DFT results

Q: What does DFT (PBEsol) give for a (110)-oriented tetragonal Zr₄CrZn₃ surface in No. 123 (slab thickness = 4.6 Å)?
A: The average nearest-neighbor distance is 2.680 Å, the z_max − z_min of the slab's atomic positions is 3.067 Å and the smallest interatomic separation is 2.518 Å.

Q: What does r2SCAN meta-GGA give for a (110)-oriented tetragonal Sc₄Zr₅ surface in No. 139 (slab thickness = 6.7 Å)?
A: The electronic density of states near the Fermi level (within about 0.2 eV) is 1.793 states/eV per atom.

Q: What does DFT (PBEsol) give for the (110) surface of La2O in P4/mmm (5.1 Å film)?
A: The surface energy is 0.80 J/m².

Task: estimate the r²SCAN+SOC result for a Pt_Ti center in NiAs-type titanium(II) selenide (substitution level 1/18).
Answer: electronic density of states near the Fermi level (within about 0.4 eV) 0.721 states/eV per atom

Task: estimate the HSE06 hybrid DFT result for a (11-20)-oriented rhombohedral IrRhCoNi surface in No. 160 (slab thickness = 3.9 Å).
Answer: electronic density of states near the Fermi level (within about 0.2 eV) 0.349 states/eV per atom, electron spin polarization in an energy window around EF 4.74 % and highest spin moment of any atom 2.286 Bohr magnetons

Task: estimate the DFT (PBEsol) result for a (110)-oriented orthorhombic Fe₃Al₂B₂ surface in No. 65 (slab thickness = 8.5 Å).
Answer: electronic density of states near the Fermi level (within about 0.2 eV) 0.693 states/eV per atom, electron spin polarization in an energy window around EF -14.67 % and highest spin moment of any atom 2.154 Bohr magnetons

Task: estimate the N12 result for Ti3CuAg2S8 in R-3m.
Answer: heat of formation -0.73 eV/atom

Task: estimate the PET-MAD-S 1.6 (machine-learned potential) result for a Ge_C center (next to 1 Nb and 3 Ta) in trigonal Ta₂NbSiC₄ in No. 156 (substitution level 1/16).
Answer: substitutional energy 3.24 eV

Q: What does MS0 give for a two-dimensional (2D) nanosheet of trigonal PoBiBr in No. 156 (thickness 1 layer) (remark: doubtful: it includes the strain energy of another functional's geometry)?
A: The heat of formation is -0.37 eV/atom.

Task: estimate the r2SCAN meta-GGA result for a (311)-oriented L12 Ni₃Fe surface (slab thickness = 5.3 Å).
Answer: electron work function 4.37 eV

Q: What does r²SCAN+rVV10 give for Y3Pt in Pnma?
A: The computed electronic band gap is 0.00 eV.

Q: What does HSE06 hybrid DFT give for a (010)-oriented orthorhombic Ag₂GeSbS₄ surface in No. 31 (slab thickness = 12.0 Å) (remark: doubtful)?
A: The electron work function is 4.71 eV.

Task: estimate the rMS-RPBEl result for monoclinic Ga₃AlPN₂As in No. 6.
Answer: heat of formation -0.30 eV/atom

Task: estimate the PBEsol+DMFT result for NiAlP in F-43m.
Answer: largest paramagnetic-state d-shell local moment at long times 0.000 Bohr magnetons, largest instantaneous d-shell magnetic moment 0.937 Bohr magnetons and effective mass enhancement 1.074

Task: estimate the HSE06 hybrid DFT result for a (101)-oriented tetragonal Hf₄TaN₄ surface in No. 87 (slab thickness = 11.4 Å).
Answer: computed electronic band gap 0.00 eV

Q: What does N12 give for a neutral Oᵢ center in tetragonal Ti₂Sn in No. 139 (cell size N_atoms = 27)?
A: The electronic density of states near the Fermi level (within about 0.4 eV) is 0.979 states/eV per atom.